First-principles data

PBEsol with the coupling to phonons, with spin-orbit coupling run on B2 MgTl (Pm-3m) finished: Sommerfeld coefficient γ, with spin-orbit coupling = 3.08 mJ/(mol K²)
PBEsol with the coupling to phonons, with spin-orbit coupling run on SrPtSb-type PtBaAs finished: Sommerfeld coefficient γ, with spin-orbit coupling = 9.39 mJ/(mol K²)